First-principles data

formula  system  method  remark  result
SiHSiH* → 2 SiH* on Ru(10-15)  -  r2SCAN+rVV10//rev-vdW-DF2  not checked against measurements; an adsorbate has partly split  reaction energy with each species adsorbed separately -0.21 eV
bare Cu(111) surface  reaction HfCl4 → HfCl3* + Cl*, 0.88 nm² cell  rev-vdW-DF2//r2SCAN+rVV10  not checked against measurements  ΔE, separated reactants → adsorbed products -0.71 eV
reaction HCl* → Cl* + H* on Si-terminated CoSi2(111) precovered with 8.1 Cl per nm²  1.12 nm² cell  r2SCAN+rVV10//rev-vdW-DF2  not checked against measurements; the surface itself rearranges  reaction energy with each species adsorbed separately 0.40 eV
the reaction CH3OH* → CH3* + OH* on Sc/Si-terminated ScSi(010) (axes c < a < b)  -  r2SCAN+rVV10//rev-vdW-DF2  not checked against measurements; the program warned about an electronic state  reaction energy with each species adsorbed separately -2.03 eV
amorphous SiO2 with a methylated surface, used as a model of SiOCH, having 2.8 Si-CH3 and 1.4 OH per square nanometer  reaction Ru(tmm)(CO)3 → Ru(tmm)(CO)2* + CO (Ru(tmm)(CO)3 = tricarbonyl(trimethylenemethane)ruthenium), 1.45 nm² cell  rev-vdW-DF2//r2SCAN+rVV10  not checked against measurements; one patch of a glass that a learned potential made; the slab may have a lower form  ΔE, separated reactants → adsorbed products 0.84 eV; ΔEr for non-interacting reactants going to non-interacting products 1.23 eV; energy cost of desorbing the volatile by-product 0.38 eV
surface reaction NH3* + F* ⟶ NH2* + HF* on the Al/Rh-terminated RhAl(110) slab  -  RPBE//rev-vdW-DF2  not checked against measurements  reaction energy with each species adsorbed separately 0.95 eV
β-Si3N4(0001) with NH2 at 6.0 × 10¹⁴ cm⁻² and NH at 6.0 × 10¹⁴ cm⁻²  reaction N-SiH2I* + NH2 → N-SiH2(NH2)* + I (ligand's substitution by a radical; following N-H* + SiH2I2 → N-SiH2I* + HI; the grafted Si is bonded to one NH of the surface), 1.50 nm² cell  HSE06-D3(BJ)//r2SCAN+rVV10 with a CCSD(T) cluster correction  not checked against measurements; its electronic state is in doubt  reaction energy from isolated reactants to adsorbed products (before desorption) -1.28 eV; energy change on desorption of the product molecule (adsorbed → gas) 0.27 eV
reaction Ti(N(CH3)2)2* → Ti(N(CH3)2)* + N(CH3)2* on Si/Ti-terminated Ti5Si3(0001)  -  optB88-vdW//rev-vdW-DF2  this method puts whole depositions too far uphill; the program warned about an electronic state  reaction energy with each species adsorbed separately 0.05 eV
reaction SiI* → I* + Si* on Si-terminated ZrSi2(021) (axes c < a < b)  -  rev-vdW-DF2  not checked against measurements  reaction energy with each species adsorbed separately -0.54 eV
H-covered Si(001)-2×1, with its top three layers of Ge  reaction H* + H* → H2(g) (recombinative desorption) with one atom from each of two neighbouring top atoms that aren't dimerised (GeH-H and GeH-H), 2.36 nm² cell  HSE06-D3(BJ)//r2SCAN+rVV10  not checked against measurements  reaction energy with products at infinite separation -0.02 eV; ΔE(ads. products), pre-desorption reaction energy -0.08 eV; energy needed to release the adsorbed product into the gas phase 0.06 eV
the reaction Mo(CO)2* → Mo(CO)* + CO* on Mo(321)  -  rev-vdW-DF2  this method puts whole depositions too far uphill  reaction energy with each species adsorbed separately 0.27 eV
bridged organosilica glass (SiCOH) with 25% CH2 and 75% O bridges (simulated as Si32C16O48H32)  reaction Si-O + H2O → Si-OH + H-O of one molecule with one Si-O bond, at one 1.63 Å bond picked as typical, with the attacked Si bonded to 4 O, and the leaving O to 2 Si at an angle of 144° to the bond  r2SCAN+rVV10  this method missed its lab check on reaction energies; the glass is a bond-switching model  ΔE_rxn (vs. free molecule + empty glass, negative = favourable) 0.57 eV
bare Pt(111) surface  reaction MoO2Cl2 → MoOCl2* + O* (dissociative adsorption), 1.07 nm² cell  rev-vdW-DF2//r2SCAN+rVV10  not checked against measurements; its electronic state is in doubt  reaction energy for the lowest-energy site found, from separated reactants to product -0.48 eV
amorphous Al2O3 with 7.2 OH per nm²  reaction O-[C4H11Si]* + MoCl5 → O-MoCl4* + [C4H11Si]Cl at a full inhibitor layer of butylsilane (bound by SiH3(nBu) + H* → SiC4H11* + H2; 2.7 per nm²), 1.11 nm² cell  r2SCAN+rVV10  not checked against measurements; one patch of a glass that a learned potential made; the separated products may be too high; the slab has a lower form  ΔEr for non-interacting reactants going to non-interacting products -0.47 eV
the reaction NbH2(Cp)* → NbH2* + (Cp)* on Si-terminated NbSi2(10-12)  -  optB88-vdW//rev-vdW-DF2  this method puts whole depositions too far uphill; the surface itself rearranges  reaction energy with each species adsorbed separately 1.87 eV
hydrogenated amorphous silicon carbonitride (SiCN:H) with 39% H (modelled as Si36N22C28H54)  reaction Si-N + H2 → Si-H + H-N of one molecule with one Si-N bond, lowest found in a search over such bonds  PBE0-D3(BJ) on r2SCAN+rVV10 geometries  the same calculation in r2SCAN+rVV10 missed its lab check on reaction energies; the glass is a bond-switching model  ΔE_rxn (vs. free molecule + empty glass, negative = favourable) -0.90 eV
reaction Rh(CH3C(O)CHC(CH2)O)(acac)2* → Rh(acac)2* + CH3C(O)CHC(CH2)O* on Rh(211)  acac: acetylacetonate  rev-vdW-DF2  this method puts whole depositions too far uphill  reaction energy with each species adsorbed separately -0.77 eV
the reaction Ti(N(CH3)2)* → Ti(CH3NCH2)* + H* on Al-terminated γ-TiAl(110)  -  optB88-vdW//rev-vdW-DF2  this method puts whole depositions too far uphill  reaction energy with each species adsorbed separately -0.33 eV
non-crystalline HfO2 with 6.7 surface OH groups per square nanometer  reaction OH* + CF3COOH → O2CCF3* + H2O, 1.19 nm² cell  HSE06-D3(BJ)//r2SCAN+rVV10  not checked against measurements; one patch of a glass that a learned potential made  ΔE, separated reactants → adsorbed products -1.56 eV; ΔEr for non-interacting reactants going to non-interacting products -0.88 eV; energy cost of desorbing the volatile by-product 0.69 eV
dissociation of adsorbed CHNH into CNH* and H* on Al-terminated RuAl(100)  -  optB88-vdW//rev-vdW-DF2  not checked against measurements  reaction energy with each species adsorbed separately 0.68 eV
reaction Mo((CH3)3CN)2(HN(CH3)2)(N(CH3)2)(NH)* → Mo((CH3)3CN)2(N(CH3)2)(NH)* + HN(CH3)2* on Mo/N-terminated β-Mo2N(001)  -  r2SCAN+rVV10//rev-vdW-DF2  this method puts whole depositions too far uphill; the program warned about an electronic state  reaction energy with each species adsorbed separately -1.69 eV
hexagonal MoSi2(10-11) surface reaction MoO2Cl2(ad) + H(ad) → MoO2Cl(ad) + HCl(ad) (Si termination)  -  r2SCAN+rVV10//rev-vdW-DF2  this method puts whole depositions too far uphill  reaction energy with each species adsorbed separately 1.24 eV
H/Ge(110) surface, H-covered everywhere but the reaction site  reaction SiH2(g) → SiH2* (addition to dangling bonds; the Si atom bridges the two sites) at two bonded surface atoms (bare Ge and bare Ge), 1.36 nm² cell  HSE06-D3(BJ)//r2SCAN+rVV10  not checked against measurements; a structure isn't fully relaxed  E(product) − E(separated reactants) -2.85 eV
HCO(a) → CO(a) + H(a) on the Co(0001) facet  -  RPBE//rev-vdW-DF2  not checked against measurements  reaction energy with each species adsorbed separately -1.19 eV
the reaction CHNH* → HCN* + H* on Ru/Si-terminated CsCl-type RuSi(110)  -  RPBE//rev-vdW-DF2  not checked against measurements  reaction energy with each species adsorbed separately 0.48 eV
adsorbed-state dissociation Al(N(CH3)2)Cl2* → AlCl2* + N(CH3)2* on CoAl(110) terminated by both Al and Co  -  rev-vdW-DF2  this method puts whole depositions too far uphill  reaction energy with each species adsorbed separately 0.25 eV
surface reaction CH3CH2OH(ads) + N(CH3)2(ads) → HN(CH3)2(ads) + CH3CH2O(ads) on W(110)  -  r2SCAN+rVV10//rev-vdW-DF2  not checked against measurements  reaction energy with each species adsorbed separately -0.85 eV
the reaction Al(C2H5)Br2* → Al(C2H5)Br* + Br* on Al-terminated Al3Ti(110)  -  RPBE//rev-vdW-DF2  this method puts whole depositions too far uphill  reaction energy with each species adsorbed separately 0.02 eV
dissociation of adsorbed SiH4 into SiH3* and H* on Si-terminated Mo5Si3(110)  -  rev-vdW-DF2  not checked against measurements  reaction energy with each species adsorbed separately -0.72 eV
reaction Ir(EtCp)(cod)* → Ir(cyclo[C(CHCH3)CHCHCHCH])(cod)* + H* on Ir(111)  cod: 1,5-cyclooctadiene  rev-vdW-DF2  this method puts whole depositions too far uphill  reaction energy with each species adsorbed separately -2.92 eV
the reaction AlH(CH3)2F* → Al(CH3)2F* + H* on Al/Ir-terminated IrAl(110)  -  rev-vdW-DF2  this method puts whole depositions too far uphill; a bond is so stretched that an adsorbate may be little more than its pieces  reaction energy with each species adsorbed separately -0.07 eV
amorphous Si2N2O slab bearing NH2 (1.7 nm⁻²), OH (3.4 nm⁻²) and NH (3.4 nm⁻²)  reaction N-H* + PH3 → N-PH2* + H2, 1.18 nm² cell  HSE06-D3(BJ)//r2SCAN+rVV10  not checked against measurements; its edge-sharing tetrahedra may be unusually reactive; one patch of a glass that a learned potential made; the slab has a lower form  ΔE, separated reactants → adsorbed products 0.19 eV; ΔEr for non-interacting reactants going to non-interacting products 0.28 eV; energy cost of desorbing the volatile by-product 0.09 eV